An In atom (bonded to 6 O; 3.35 Å from the defect) at interstitial H (charge -1; as a hydroxyl; nearest metals Ga at 2.3 Å, Ga at 2.6 Å, In at 2.6 Å, Ga at 2.6 Å and In at 2.7 Å) in amorphous In-Ga mixed oxide with a molar In-to-Ga ratio of 1:1 was studied in LAK on r2SCAN geometries (remark: such values missed their lab check, which had only other elements; a learned potential made the glass; metals trap two of the electrons, and in HSE06 such forms are almost never as stable as charge +1; includes a lasting rearrangement of the glass), where its ¹¹⁵In NMR quadrupolar coupling parameter C_Q equals -123 MHz.
Sb migration by the vacancy mechanism in TiN (Fm-3m) (on Ti's site, paired with a vacancy of Ti) was studied in RPBE on r2SCAN geometries (remark: the same calculation in r2SCAN missed its lab check), where its Q at fixed vacancy concentration equals 3.04 eV.
Within r2SCAN on HSE06 geometries, Li_Ga in β-Ga₂O₃ (charge +1, spin 3/2, on the Ga site with 4 O at a mean 1.84 Å, about Cs symmetry, nucleus: O with 1 Li at 1.93 Å and 2 Ga at 2.03 Å, with the most spin) (remark: the ground state is unsure; in a test radical the isotropic part was over 25% off the all-electron value) is found to have an isotropic ¹⁷O hyperfine constant A_iso of -34.1 MHz and an axial component of the ¹⁷O hyperfine tensor, (A∥ − A_iso)/2 of -42.4 MHz.
A Zn atom (bonded to 4 O at 1.94 to 2.11 Å) in amorphous Ga-Zn oxide (Ga:Zn = 1:2) (defect-free, quenched sample 7) was studied in r2SCAN meta-GGA (remark: such values missed their lab check; a learned potential made the glass), where its zinc-67 quadrupolar coupling C_Q equals 30.6 MHz and its EFG asymmetry parameter η equals 0.39.
Within r2SCAN+rVV10 on rescaled rev-vdW-DF2 geometries, Si/Ti-terminated C54-TiSi₂(131) with one Si atom 4.6 Å below the surface replaced by Sn (axes a < b < c) (remark: the same calculation in rev-vdW-DF2 missed its lab check on pure metals) is found to have an energy to substitute tin for silicon, with solid α-tin and solid silicon as reservoirs of 1.35 eV.
Bi_Se in cadmoselite (CdSe) (with the pure elements as reservoirs) was studied in r2SCAN+rVV10 with HSE06 band edges (remark: not checked against measurements), where its midgap formation energy equals 2.91 eV and its preferred defect charge q with the electron chemical potential at mid-gap equals 0.00 e.
Within r2SCAN meta-GGA, the Cd_Ga–Va_Ga center in GaP (charge -2, atom: P with 2 Ga at 2.39 to 2.40 Å, 1 P at 2.45 Å and 1 Cd at 2.76 Å, 1.7 Å from the defect) is found to have a P Bader charge q (ground state) of -0.50 e and a Δq_Bader(P) relative to the pristine bulk of 0.30 e.
The Mg_Hf–S_O center in monoclinic HfO₂ (in its lowest form at each charge) was studied in HSE06 hybrid DFT (remark: not checked against measurements), where its formation energy relative to the unstrained crystal at -1.5% hydrostatic volume strain, charge +2, Fermi energy at the valence band edge equals 129 meV, its formation energy relative to the unstrained crystal at +1.5% hydrostatic volume strain, charge +2, Fermi energy at the valence band edge equals -160 meV, its change in defect formation energy at -2% biaxial strain in the (001) plane for charge state +2, with the Fermi level at the VBM equals 195 meV, its change in defect formation energy at +2% biaxial strain in the (001) plane for charge state +2, with the Fermi level at the VBM equals -354 meV, its change in defect formation energy at -1% strain under uniaxial stress along [100], charge state +2, Fermi level at the VBM equals 10 meV and its change in defect formation energy at +1% strain under uniaxial stress along [100], charge state +2, Fermi level at the VBM equals -22 meV.
An O atom (neighbours Ga at 1.82 Å (which has 4 O), Zn at 1.91 Å (4 O), In at 2.17 Å (5 O); 2.77 Å from the defect) at interstitial H (charge -1; as H on metal; nearest metals In at 1.8 Å, Zn at 1.9 Å, Zn at 2.5 Å, Zn at 3.0 Å and Zn at 3.0 Å) in amorphous oxide with a metal composition of In:Ga:Zn = 1:3:6 was studied in LAK ΔSCF on r2SCAN geometries (remark: not checked against measurements; a learned potential made the glass; usually not the lowest form at this charge; without the cell's charged background, about 0.2 eV higher per unit of positive charge), where its ΔEB(O 1s) with respect to the pristine-film O average equals -0.35 eV.
Within HSE06 hybrid DFT, Au_Ge in argutite (GeO₂) (charge 0, spin 1/2, about C2h symmetry, nucleus: O with 3 Ge at 1.87 to 1.90 Å, 4.47 Å from the atom with the most spin, mean of 4 alike) is found to have a ¹⁷O HFC principal value Aii (lowest in magnitude) of -1.09 MHz, a ¹⁷O principal hyperfine coupling constant (middle by magnitude) of -1.22 MHz, a ¹⁷O principal hyperfine coupling constant (largest in magnitude) of -5.92 MHz and a core contribution to the ¹⁷O Fermi contact term of 1.13 MHz.
Within HSE06 on r2SCAN geometries, a Zn atom (bonded to 3 O; to 4 O without the defect; 2.02 Å from the defect) at an O vacancy holding one H (charge -1; as H on metal; the missing O was bonded to 3 In and 1 Zn; nearest metals Zn at 1.8 Å, In at 1.9 Å, Zn at 2.0 Å, In at 2.8 Å and In at 3.7 Å) in amorphous In-Zn mixed oxide with a molar In-to-Zn ratio of 1:3 (remark: such values missed their lab check; a learned potential made the glass; it may ionize in a larger cell; metals trap two of the electrons, and in HSE06 such forms are almost never as stable as charge +1; includes a lasting rearrangement of the glass) is found to have a zinc-67 quadrupolar coupling C_Q of 20.9 MHz.
Within r2SCAN meta-GGA, a near-interfacial C DB (three back bonds to Si) with added S in a stack of SiO₂ on {0001}-oriented 4H-SiC (1.0 Å into the 4H-SiC from interface 2, the C face, (000-1), of 4H-SiC against SiO2) (remark: one site in one model; shallow levels aren't counted; a lower structure may be missing) is found to have a favored charge state with the Fermi energy at the 4H-SiC VBM of 1 e and a stable defect charge in the n-type limit (EF = E_CBM) of 4H-SiC of -1 e.
Within optB86b-vdW on r2SCAN geometries, Re in solid solution in cubic Al₂Pt (Fm-3m, No. 225) (rich limits set by the pure elements or spontaneous vacancies, ignoring other compounds) (remark: the same calculation in r2SCAN missed its lab check; this route is in doubt) is found to have an equilibrium activation energy for diffusion by the Al vacancy mechanism, relative to its most stable site (Pt-rich limit) of 2.65 eV and an activation energy for Al-vacancy-mediated diffusion at equilibrium under Al-rich conditions, referenced to the most stable site of 6.08 eV.
The B_Mg–Sc_Mg center in MgO (charge -1, spin 1/2, about Cs symmetry, nucleus: Mg with 6 O at 2.05 to 2.12 Å, 3.31 Å from the atom with the most spin) was studied in PBEsol on HSE06 geometries, where its ²⁵Mg quadrupolar coupling constant CQ equals -0.49 MHz and its spin density integrated over the atom's Voronoi cell equals 0.007 electrons.
Within DFT-LDA, (Be, Ge)-codoped w-GaN with Be on 25% and Ge on 25% of cation sites (stress-free, one quasi-random Ga24Be12Ge12N48 cell, uniform polarization reversal through the layered hexagonal structure) (remark: the same calculation in r2SCAN+rVV10 missed its lab check; real films switch at far lower fields) is found to have a forward-switching intrinsic Ec, from the steepest gradient of the energy–polarization path of 39.3 MV/cm and an intrinsic coercive field for backward switching, from the steepest slope of the energy path of 39.6 MV/cm.
Within r2SCAN+rVV10, the band of the bend of CH bonded to two C and Hf (mixed with the bend of OH bonded to Si; skeletal bend at CH bonded to two C and Hf; the 5th highest in wavenumber of 5 such; 9 modes per cell) at the reacting site after the step O-Hf(C5H5)2Cl* + H2O → O-Hf(C5H5)2(OH)* + HCl (earlier: HfCp2Cl2 binds at O-H and loses Cl as HCl) on α-cristobalite SiO2(101) with 4.9 single silanols per nm² (1.6 nm² cell) (remark: such values missed their lab check in r2SCAN+rVV10; the product may have lower forms) is found to have a lowest harmonic normal-mode frequency within the band of 808 cm-1, a highest harmonic frequency in the band of 869 cm-1, a band position in the harmonic approximation with the electric vector perpendicular to the surface of 849 cm-1 and an infrared absorption wavenumber (harmonic approx., in-plane field) of 839 cm-1.
Within r2SCAN on HSE06 geometries, the Va_Al–Hᵢ center in θ-Al₂O₃ (C2/m, No. 12) (charge 0, spin 1, on the Al site with 4 O at a mean 1.77 Å, about C1 symmetry, nucleus: O with 3 Al at 1.80 to 1.94 Å, 4.78 Å from the atom with the most spin) is found to have an eQV_zz/h at the ¹⁷O nucleus of -5.75 MHz and a spin density integrated over the atom's Voronoi cell of 0.433 electrons.
Within r2SCAN-D4/SMD//B3LYP-D4, the splitting of the silicon–chlorine bond of Si(SiH₃)₃–Cl (a cluster mimicking silicon etched with a halogen) by OH⁻ in water (1 further explicit water, etchant at 1 mol/L, direct path with no adduct) (remark: this method missed its lab check; no saddle was found, so a constrained structure stands in for it; with so few waters the separated reactants lie too high, so the etchant seems too reactive) is found to have a ΔG‡ relative to separated reactants (Si-O forming, Si-Cl breaking, H transfer, 25 °C) of 28.7 kJ/mol.
An O atom (bonded to 1 Ga and 2 Zn; 3.81 Å from the defect) at an O vacancy holding one H (charge -1; as H on metal; the missing O was bonded to 2 In and 1 Ga; nearest metals Ga at 1.7 Å, In at 1.8 Å, In at 2.2 Å, Ga at 3.1 Å and Ga at 3.4 Å) in amorphous oxide with a metal composition of In:Ga:Zn = 3:2:1 was studied in r2SCAN meta-GGA (remark: such values missed their lab check; a learned potential made the glass; it may ionize in a larger cell; metals trap two of the electrons, and in HSE06 such forms are almost never as stable as charge +1), where its ¹⁷O quadrupolar coupling constant C_Q equals 5.17 MHz and its EFG asymmetry parameter η equals 0.51.
Within r2SCAN+rVV10, the Ru(10-10) surface carrying 6.5 adsorbed bromine atoms per nm², with no termination before adsorption (0.92 nm² cell) (remark: r2SCAN+rVV10's magnetism here may be an artefact) is found to have a mean net atomic charge (Bader) before modification, surface Ru that gains 1 added Br neighbours of -0.04 e, a mean atoms-in-molecules (AIM) Bader charge after the modification for surface Ru having 1 added Br in its coordination shell of 0.12 e, an avg. Ru-Ru back bond length, surface before modification, intact bonds, surface Ru with 1 added Br of 2.635 Å and a mean bond distance from surface Ru carrying 1 added Br to its back-bonded Ru neighbors, intact bonds, after modification of 2.636 Å.
InP (F-43m) at a substitutional Pb doping level of 6.1×10²⁰ cm⁻³ (In-site dopant fraction x = 3.12%) (periodic array of neutral dopants, at the undoped r2SCAN+rVV10 lattice, no spin-orbit coupling) was studied in TASK on r2SCAN geometries (remark: not checked against measurements; the conduction band edge is ill-defined), where its shift upon doping of the lowest component of the split minority-spin CBM equals -0.576 eV, its spectral weight, lowest split CBM level (minority spin) equals 27 %, its ΔE on doping, 2nd-lowest split CBM level (minority spin) equals 0.109 eV and its spectral weight of the second-lowest-energy component of the split conduction band minimum in the minority-spin channel equals 69 %.
interstitial H in amorphous In-Mg-Zn oxide (In:Mg:Zn = 3:1:2) was studied in HSE06 hybrid DFT (remark: a learned potential made the glass; not checked against measurements; the RPA puts such levels lower in energy; some of its traps are shallow in r2SCAN, and may ionise in a larger cell), where its spread (1σ) of the +1/-1 defect transition level over sites equals 0.28 eV and its site-to-site variation (standard deviation) of the +1/-1 level, after any energetically favorable hop at each charge equals 0.29 eV.
Within ωB97M-V/SMD//B3LYP-D4, the reaction of the OH⁻ anion with Si(OH)F₂–OSiH₃ (model compound for SiO₂) that cleaves the Si–O linkage in water (2 further explicit waters, etchant at 1 mol/L, associative path) (remark: this method missed its lab check) is found to have a gas-phase electronic contribution to ΔG‡ at 25 °C of 35.2 kJ/mol, a ΔΔG‡_solv (continuum model, 25 °C) of 28.5 kJ/mol, a zero-point vibrational energy (ZPVE) contribution to the Gibbs energy of activation at 25 °C of -7.2 kJ/mol, a ΔH_therm contribution to ΔG‡(25 °C) of 0.2 kJ/mol and an activation entropy term −TΔS‡ at 25 °C of -2.4 kJ/mol.
Within HSE06 on r2SCAN geometries, cubic CSi (F-43m, No. 216) (in tension along [210], other stresses relaxed) (remark: the same calculation in r2SCAN missed its lab check) is found to have a theoretical tensile strength (estimated at the strain of the r2SCAN stress peak) of 63.9 GPa.
The band of the twist of GeH2 bonded to two Ge (one mode per cell) at the reacting site after the step Ge2H6(g) → Ge2H5* + H* (at neighbouring atoms of two dimers in one row (bare Si and bare Ge)) on bare silicon (001) surface with a 2×1 reconstruction (2.4 nm² cell) was studied in DFT (PBEsol) (remark: not checked against measurements; the product may have lower forms), where its out-of-plane IR intensity per cell equals 1.0 km/mol.
N adatom on freestanding monolayer 1T-ZrSe₂ was studied in HSE06 hybrid DFT (remark: the same atoms are lower as another defect; not checked against measurements), where its binding energy of the free neutral atom to the sheet (positive if bound) equals 1.64 eV.
a single adatom of Co on Cu(111) with one quarter of its top-layer sites taken by Ta was studied in RPBE (remark: the same calculation in r2SCAN+rVV10 missed its lab check on metal adatoms; the adatom is metastable, as it's lower once it enters or rearranges the surface; functionals disagree on its spin; the added element's arrangement is assumed), where its adsorption energy relative to the free atom (negative = bound) equals -3.291 eV.
Cl diffusion along the coincidence interface of Rh(111) with Si-terminated 3C-SiC(111) (matched at 4:3 surface cells, rotated by 30°, SiC strained by 0.7% and 0.7%) was studied in RPBE (remark: the same calculation in r2SCAN missed its lab check; an idealized interface; may depend on the cell's width), where its activation energy in the easiest direction minus the bulk value equals -0.25 eV and its activation energy of the triple product sδD_gb minus that of bulk diffusion (easiest direction) equals -1.33 eV.
wz-ZnO with a cation-site Ca concentration of 25% ((0001) film at -1% biaxial strain, one quasi-random Zn36Ca12O48 cell, uniform polarization reversal through the layered hexagonal structure) was studied in HSE06 on r2SCAN+rVV10 geometries, where its theoretical Eg (at the transition state) equals 3.1 eV.
One H2O molecule in GeSe in the amorphous state was studied in transition-state theory on r2SCAN on r2SCAN+rVV10 geometries (remark: not checked against measurements; a learned potential made the glass; uncertain by an order of magnitude or more; a real film may be far more permeable; in some cells a lower path may be missing, or what the saddle joins is unconfirmed, or the barrier is only a lower bound for its path), where its log₁₀[P/(mol m⁻¹ s⁻¹ Pa⁻¹)] for the dilute gas at 200 °C, 5-cell median equals -24.7 and its log₁₀[P/(mol m⁻¹ s⁻¹ Pa⁻¹)] for the dilute gas at 400 °C, 5-cell median equals -21.9.
H interstitial in the interfacial region of Al₂O₃ on As-terminated (001) GaAs (1.0 Å into the GaAs from interface 2, the lower As-terminated (001) face of GaAs against Al2O3, bonded to 1 As at charge +1, bonded to 1 As at charge -1) was studied in HSE06 hybrid DFT (remark: one site in one model; this method missed its lab check), where its Fermi-contact term A_iso for As-75, atom of highest spin density, q = 0 equals 303.9 MHz.
Within r2SCAN meta-GGA, polar orthorhombic (Pca21) HfO2 with N on 1.56% of the anion sites and H on 1.56% of the anion sites (stress-free, Hf32O62NH cell, uniform polarization reversal with the polar and spacer layers swapping roles) (remark: the same calculation in r2SCAN+rVV10 missed its lab check; another path to the same state is lower; real films switch at far lower fields) is found to have a forward-switching intrinsic Ec, from the steepest gradient of the energy–polarization path of 19.1 MV/cm and an intrinsic coercive field for backward switching, from the steepest slope of the energy path of 14.1 MV/cm.